First-principles data

- clean (001) face of HfO2 in the monoclinic phase, surface Hf atom (bonded to 6 O; 0.8 Å below the adsorbate-free surface's top heavy atom) beside intact adsorbed B2H6, coverage 0.95 per nm²: r²SCAN on r²SCAN+rVV10 geometries (remark: the surface is metastable, as it has a lower form; at best metastable, as a reacted form is lower; a bond of the surface opens) Q_Bader of Hf (ground state) 2.65 e, Q_Bader of Hf (final state, incl. core-hole charge) 2.78 e
- antiparallel (AP) GaSe-type AlSe on ZrS2, stacked AbC AccA from bottom to top, sites lettered from the bottom, anions in capitals, strained to a common lattice: DFT-LDA (remark: not checked against measurements) d_int (distance between the layers' facing atomic planes) 2.951 Å, electrostatic potential of the top vacuum region relative to the bottom one 135.6 mV, frequency of the shearing vibration between rigid layers 18.3 cm⁻¹, rigid-layer LBM frequency 38.3 cm⁻¹